Crystal	Theory	Energy per atom referenced to the CuPt-type structure [meV per atom]
CsCl-type TiAl	EAM (force field)	18.40